Calculated properties

V₃Ca₅O₁₃(10-11) in No. 176 (on: anion) was studied in r2SCAN+U, where its adsorption energy of CH3 on an anion equals -1.37 eV.
Within r²SCAN, Sn₆AlBiO₁₆(10-1) in No. 12 (on: anion) is found to have an adsorption energy of CH3 on an anion of -1.75 eV.